Formula	System	Functional	Remark	Isotropic hyperfine coupling constant of ¹⁰⁷Ag [MHz]	Anisotropic ¹⁰⁷Ag hyperfine constant b (A∥ = a + 2b) [MHz]
ZnO	defect pair of N incorporated on the O sublattice and Ag incorporated on the Zn sublattice, charge -1, spin 1/2, about C3v symmetry, nucleus: Ag with 1 N at 2.14 Å and 3 O at 2.25 to 2.26 Å, part of the defect, 2.14 Å from the atom with the most spin	DFT-HSE06	transition-metal guests' couplings missed their lab check; the orbital term is left out, and may be large	-26.8	-26.2